| compound | symmetry | functional | remark | result |
|---|---|---|---|---|
| Cd$_{2}$Hg$_{6}$S$_{3}$SeTe$_{4}$ | Pm, monoclinic | Stillinger-Weber (force field) | - | Voigt–Reuss–Hill shear modulus 18.32 GPa; E$_{Hill}$ 48.77 GPa; maximum phonon frequency at Γ (simulation cell) 343.2 cm^-1; ΔH$_{mix}$ relative to Hg$_{3}$CdSe$_{2}$Te$_{2}$ (R3m) and Hg$_{3}$CdS$_{2}$Te$_{2}$ (R3m) 2.600 meV per atom; Voigt-Reuss-Hill Poisson ratio ν$_{VRH}$ 0.331; longitudinal sound speed in the polycrystalline material 3.123 km s⁻¹ |
| intermetallic Au$_{4}$Ag$_{5}$In | C2/m, monoclinic | SevenNet-l3i5 (machine-learned potential) | - | Voigt–Reuss–Hill shear modulus 13.87 GPa; E$_{Hill}$ 39.83 GPa; Voigt-Reuss-Hill Poisson ratio ν$_{VRH}$ 0.436; longitudinal sound speed in the polycrystalline material 3.066 km s⁻¹; shear sound speed (polycrystalline) 1.032 km s⁻¹; Debye temperature from elastic wave velocities 132.4 K |
| intermetallic Au$_{4}$Cu$_{4}$Sn | I4/m, tetragonal | PET-OMAD-S (machine-learned potential) | doubtful: it relaxed to a cell whose proportions differ from the given one's by over 8% | Voigt–Reuss–Hill shear modulus 18.12 GPa; E$_{Hill}$ 51.91 GPa; second-order elastic constant C$_{11}$ 181.5 GPa; second-order elastic constant C$_{12}$ 98.31 GPa; second-order elastic constant C$_{13}$ 122.4 GPa; second-order elastic constant C$_{33}$ 126.3 GPa |
| cadmium tin chloride (CdSnCl$_{6}$) | R$\bar{3}$, rhombohedral | DFT (PBEsol) | - | Voigt–Reuss–Hill shear modulus 14.84 GPa; E$_{Hill}$ 37.52 GPa; second-order elastic constant C$_{11}$ 40.99 GPa; second-order elastic constant C$_{12}$ 12.46 GPa; second-order elastic constant C$_{13}$ 20.65 GPa |
| Co3Ni | R-3m | MEAM (force field) | - | Voigt–Reuss–Hill shear modulus 88.64 GPa; E$_{Hill}$ 232.3 GPa; second-order elastic constant C$_{11}$ 335.5 GPa; second-order elastic constant C$_{12}$ 145.1 GPa; second-order elastic constant C$_{13}$ 135.0 GPa; second-order elastic constant C$_{33}$ 338.0 GPa |
| AlCa$_{4}$GaIr$_{2}$Rh$_{2}$ | C2, monoclinic | PET-MAD-S 1.6 (machine-learned potential) | - | Voigt–Reuss–Hill shear modulus 40.50 GPa; E$_{Hill}$ 105.0 GPa; maximum phonon frequency at Γ (simulation cell) 357.6 cm^-1; ΔH$_{mix}$ relative to Ca$_{2}$IrRhGa (Imm2) and Ca$_{2}$IrRhAl (Imm2) -0.809 meV per atom; Voigt-Reuss-Hill Poisson ratio ν$_{VRH}$ 0.297; longitudinal sound speed in the polycrystalline material 4.510 km s⁻¹ |
| intermetallic MgIrCoAl | F$\bar{4}$3m, cubic | PET-OMat-S (machine-learned potential) | - | Voigt–Reuss–Hill shear modulus 84.95 GPa; E$_{Hill}$ 215.4 GPa; second-order elastic constant C$_{11}$ 241.6 GPa; second-order elastic constant C$_{12}$ 111.0 GPa; second-order elastic constant C$_{44}$ 101.3 GPa; Voigt-Reuss-Hill Poisson ratio ν$_{VRH}$ 0.268 |
| intermetallic CuAuAg$_{7}$ | P312, trigonal | EAM (force field) | - | Voigt–Reuss–Hill shear modulus 34.65 GPa; E$_{Hill}$ 94.25 GPa; maximum phonon frequency at Γ (simulation cell) 167.0 cm^-1; ΔH$_{mix}$ relative to Au$_{2}$Ag$_{7}$ (P$\bar{3}$1m) and Cu$_{2}$Ag$_{7}$ (P$\bar{3}$1m) -8.759 meV per atom; Voigt-Reuss-Hill Poisson ratio ν$_{VRH}$ 0.360; longitudinal sound speed in the polycrystalline material 3.736 km s⁻¹ |